Simulation summary

formula & space group & system & method & result \\
\hline
tetragonal EuOsP2Ru & I-4m2, no. 119 & - & r2SCAN meta-GGA & EFG asymmetry parameter η at the P site 0.14 \\
tetragonal Co2FeO4 & P4122, no. 91 & - & HSE06 hybrid DFT & calculated VBM–CBM gap 2.66 eV \\
Mg2Ni3Zn & P63/mmc & - & r2SCAN meta-GGA & lowest bulk plasmon energy 11.77 eV \\
monoclinic AuScTe2 & P21/c, no. 14 & 197Au Mössbauer spectrum & r²SCAN+rVV10 & nuclear quadrupole splitting of Au 2.34 mm/s; Vzz(Au) 20.9 ×10²¹ V/m²; EFG asymmetry parameter η at the Au site 0.57 \\